Crystal; Symmetry; Theory; Remark; Heat of formation [eV atom⁻¹]
Pd4Cu3InSn; Cm; mBEEF; doubtful: it includes the strain energy of another functional's geometry; -0.37
CdTl₂GeSe₄; I4̄2m; DFT-LDA; -; -0.37